Calculated properties

the (010) Y2PdGa2 surface [C2/m] (6.4 Å thick layer) was studied in hybrid DFT (HSE06) (remark: doubtful: it includes the strain energy of another functional's geometry), where its E_surf equals 1.46 J m-2.

the (001) La2Au surface [Pnma] (9.4 Å thick layer) was studied in r²SCAN+SOC (remark: doubtful: it includes the strain energy of another functional's geometry), where its E_surf equals 0.82 J m-2.

Within BEEF-vdW, the (110) IrCo4Al5 surface [P4/mmm] (8.1 Å thick layer) (remark: doubtful: it includes the strain energy of another functional's geometry) is found to have an E_surf of 2.22 J m-2.

Within hybrid DFT (HSE06), the (100) OsSbTe surface [P2_1/c] (12.1 Å thick layer) (remark: doubtful: it includes the strain energy of another functional's geometry) is found to have an E_surf of 1.18 J m-2.

Within r²SCAN+D4, the (11-20) surface of Ag3Cu [P-6m2] (8.4 Å film) is found to have an E_surf of 1.27 J m-2.

Within DFT (r2SCAN), the (100) Mn3Co4Ga surface [I4/mmm] (4.0 Å thick layer) is found to have an E_surf of 2.04 J m-2.

Within DFT (r2SCAN), the (001) Ti3In surface [Pmmn] (10.5 Å thick layer) is found to have an E_surf of 1.68 J m-2.

Within DFT (LDA), the (001) ordered Sn0.75Ge0.25O2 surface [Immm] (10.0 Å thick layer) (remark: doubtful: it includes the strain energy of another functional's geometry) is found to have an E_surf of 1.43 J m-2.

the (110) CsCl-type LaAg surface (8.0 Å thick layer) was studied in hybrid DFT (HSE06) (remark: doubtful: it includes the strain energy of another functional's geometry), where its E_surf equals 0.79 J m-2.

Within r²SCAN+D4, the (010) In3B2PAs4 surface [Imm2] (7.6 Å thick layer) (remark: doubtful: it includes the strain energy of another functional's geometry) is found to have an E_surf of 0.63 J m-2.

the (10-10) Be3ZnCd2Se3Te3 surface [P31m] (12.2 Å thick layer) was studied in PET-MAD-S 1.6+D3(BJ) (machine-learned potential), where its E_surf equals 0.46 J m-2.

Within DFT (LDA), the (11-20) surface of KLaS2 [R-3m] (6.4 Å film) (remark: doubtful: it includes the strain energy of another functional's geometry) is found to have an E_surf of 0.87 J m-2.

Within PET-MAD-S 1.6 (machine-learned potential), the (001) BaZnSe2 surface [Pnma] (15.2 Å thick layer) is found to have an E_surf of 0.60 J m-2.

the (100) BaMnPF surface [P4/nmm] (7.9 Å thick layer) was studied in DFT (r2SCAN), where its E_surf equals 0.79 J m-2.

Within hybrid DFT (HSE06), the (110) LaPt2Ge surface [Pnma] (7.7 Å thick layer) (remark: doubtful: it includes the strain energy of another functional's geometry) is found to have an E_surf of 1.12 J m-2.

Within r²SCAN+SOC, the (100) SrZnGa2Sn surface [Imm2] (6.7 Å thick layer) is found to have an E_surf of 0.66 J m-2.

Within DFT (LDA), the (11-20) In5NP4 surface [R3m] (4.0 Å thick layer) (remark: doubtful: it includes the strain energy of another functional's geometry) is found to have an E_surf of 0.57 J m-2.

the (110) Ta4Ru surface [I4/m] (10.2 Å thick layer) was studied in DFT-PBEsol, where its E_surf equals 3.43 J m-2.

The (11-20) surface of Zr4AlC2Sb [P-6m2] (6.7 Å film) was studied in SOGGA (remark: doubtful: it includes the strain energy of another functional's geometry), where its E_surf equals 2.08 J m-2.

Within DFT (r2SCAN), the (110) NbW2Si6 surface [I4/mmm] (6.8 Å thick layer) is found to have an E_surf of 2.31 J m-2.

Within DFT (r2SCAN), the (001) SrBiBS4 surface [C2/m] (14.6 Å thick layer) is found to have an E_surf of 0.12 J m-2.

the (100) CuIrS2 surface [P2/m] (17.7 Å thick layer) was studied in MACE-MPA-0 (machine-learned potential), where its E_surf equals 0.90 J m-2.

Within MEAM (force field), the (110) CoPt2 surface [I4/mmm] (7.6 Å thick layer) is found to have an E_surf of 2.30 J m-2.

the (10-11) zeta-V4C3 surface (7.5 Å thick layer) was studied in PET-OMat-S (machine-learned potential), where its E_surf equals 3.27 J m-2.

the (100) RbCl3 surface [P-1] (16.5 Å thick layer) was studied in PET-OMat-S (machine-learned potential), where its E_surf equals 0.05 J m-2.

the (100) ordered Cs0.6Rb0.4I surface [C2/m] (22.9 Å thick layer) was studied in DFT (LDA) (remark: doubtful: it includes the strain energy of another functional's geometry), where its E_surf equals 0.26 J m-2.

Within DFT (r2SCAN), the (101) Ca4SnP surface [P4/mmm] (16.4 Å thick layer) is found to have an E_surf of 0.53 J m-2.

Within PET-OMAD-S (machine-learned potential), the (001) MoRu6Al5 surface [Immm] (6.3 Å thick layer) is found to have an E_surf of 2.39 J m-2.

Within hybrid DFT (HSE06), the (001) Sr3Pd2Ge4 surface [C2/m] (17.5 Å thick layer) (remark: doubtful: it includes the strain energy of another functional's geometry) is found to have an E_surf of 0.81 J m-2.

the (111) Y6Al2C surface [Fm-3m] (5.5 Å thick layer) was studied in DFT (r2SCAN), where its E_surf equals 1.08 J m-2.

Within r²SCAN-L, the (001) surface of RuNi4 [Immm] (12.4 Å film) (remark: doubtful: it includes the strain energy of another functional's geometry) is found to have an E_surf of 2.24 J m-2.

the (100) LaIrGa3 surface [I4mm] (4.3 Å thick layer) was studied in BLYP (remark: doubtful: it includes the strain energy of another functional's geometry), where its E_surf equals 0.75 J m-2.